At the vdW-DF-cx level, an ultrathin sheet of MoS₂ (two layers, parallel, S over S) shows an interlayer binding energy E_b of the two sheets of 0.307 J/m^2.
According to PBE+D3(BJ), an ultrathin sheet of Sb₂Se₃ (two layers, parallel, Se over a deeper Se) has an interlayer binding energy E_b of the two sheets of 0.409 J/m^2.
According to PBE+D3(BJ), a sheet of SnS2 (two layers, parallel, S over S) has an interlayer binding energy E_b of the two sheets of 0.188 J/m^2.
According to PBE+D3(BJ), an ultrathin sheet of Cd₂AsI (two layers, turned 180°, I over a hollow) has an interlayer binding energy E_b of the two sheets of 0.288 J/m^2.